Crystal  System  Theory  Remark  Result
hydrogen interstitial defect in a-In-Ga-O, In/Ga = 1/2  averaged over samples  HISS  a learned potential made the glass; not checked against measurements  conduction band minimum minus the (+1/-1) transition level from the lowest formation energy over sites in each charge state (only the hydride included for -1) -0.38 eV; (+1/-1) charge transition level below the conduction band minimum, between the most stable site of each charge state -0.17 eV
F on O's site in amorphous Ga2O3  at an O site originally bonded to Ga at 1.81 Å, Ga at 1.87 Å, Ga at 1.92 Å  HSE06 (relaxed in HSE06)  a learned potential made the glass; not checked against measurements; one site in one model; includes a lasting rearrangement of the glass  (1+/1-) transition level below the conduction band 0.12 eV
N on O's site in amorphous In-Ga-Zn oxide (In:Ga:Zn = 1:4:1)  at an O site originally bonded to Ga at 1.83 Å, Ga at 1.87 Å, In at 2.25 Å  HSE06 (relaxed in HSE06)  a learned potential made the glass; not checked against measurements, and a related check on crystals missed; one site in one model  (1+/0) donor level below the conduction band 1.65 eV; (0/1-) acceptor level below the conduction band 0.88 eV; (1+/1-) transition level above the valence band 1.99 eV; (1+/0) donor level above the valence band 1.60 eV; (0/1-) acceptor level above the valence band 2.37 eV
nitrogen-on-oxygen substitutional defect in amorphous indium-gallium-zinc oxide (In:Ga:Zn molar ratio of 2:2:1)  O site originally coordinated by two Ga at 1.83 and 1.99 Å and one In at 2.14 Å  HSE06 (relaxed in HSE06)  a learned potential made the glass; not checked against measurements, and a related check on crystals missed; the RPA puts such levels lower in energy; one site in one model  (1+/1-) transition level below the conduction band 0.96 eV